crystal & space group & system & method & paramagnet's largest lasting local moment along one axis by DMFT [μB] \\
\hline
orthorhombic CdV2O6H2 & Pnma, no. 62 & double counting: following, kelvin: 600 & r2SCAN+DMFT at 600 K, paramagnetic & 0.98 \\